Calculated properties

Q: What does PBEsol ΔSCF on r2SCAN+rVV10 geometries give for a surface O atom (bonded to Si, and to Si of the adsorbate; 0.4 Å below the adsorbate-free surface's top heavy atom) beside the adsorbed product of the step O-H* + Si(nPr)Cl3 → O-Si(nPr)Cl2* + HCl on amorphous SiO2 with 4.1 OH per nm² (coverage 0.69 per nm²) (remark: its lab check passed, but had no case like this; one small patch, and a learned potential made the glass; the surface is metastable, as it has a lower form; the product may have lower forms)?
A: The core-level O 1s binding energy (from the vacuum level of the adsorbate-free surface, calibrated to one measured line) is 538.18 eV and the core-level O 1s binding-energy shift (relative to the substrate's own line) is 0.02 eV.